Calculated properties

The (010) surface of HgZn3Te4 in Cm (4.4 Å film) was studied in hybrid DFT (HSE06), where its surface energy equals 0.17 J/m². The (10-10) surface of MgAgCl3 in P-31m (22.7 Å film) was studied in DFT-LDA (remark: doubtful: it includes the strain energy of another functional's geometry), where its surface energy equals 0.46 J/m². Within PET-MAD-S 1.6 (machine-learned potential), the (110) surface of Ir3InAl2 in P4/mmm (8.4 Å film) is found to have a surface energy of 1.96 J/m². Within DFT (r2SCAN), the (110) surface of Ca2PtPd in Fm-3m (9.7 Å film) is found to have a surface energy of 0.86 J/m².